Simulation summary

Q: What does RPBE give for Mg at the [1-10] Σ11 (332) symmetric tilt grain boundary in bcc Mo (one segregated atom for every 0.93 nm² of boundary) (remark: only its sign in r2SCAN was checked against measurements)?
A: The Rice-Wang change in work of separation per solute atom, solute at its most stable site on either fracture surface (negative if embrittling) is -1.42 eV.

Q: What does r²SCAN give for Fe at the coincidence interface of Cu(111) with β-Si3N4(0001) (one solute atom per 0.50 nm², matched at 9:1 surface cells, rotated by 0°, Si3N4 strained by -0.3% and -0.3%) (remark: this method missed its lab check; an idealized interface, with no sites tried inside the Si3N4; the conductor would break within itself first; the fracture surfaces are metastable)?
A: The Rice-Wang ΔW_sep per solute, solute retained on the cleaved Cu surface (< 0 embrittling) is 0.52 eV and the change in work of separation per area for cleavage that leaves the solute on copper is 0.17 J m⁻².